First-principles data

Task: estimate the rigid-ion Morse (force field) result for Zn2CaO3 [P3m1, no. 156].
Answer: volume 13.7 Å3/atom